Calculated properties

Task: estimate the rev-vdW-DF2 result for the reaction CH$_{3}$NCH* + O* → CH$_{3}$NC* + OH* on the Mo(321) surface (remark: this method missed its lab check).
Answer: activation energy relative to the separately adsorbed reactants 1.35 eV

Q: What does RPBE//rev-vdW-DF2 give for RuCl(ad) + H(ad) → Ru(ad) + HCl(ad) on Ru(0001) (remark: probably too high; only an estimate, as no saddle converged; the top lies below the separated reactants or products)?
A: The activation energy relative to the separately adsorbed reactants is 1.86 eV.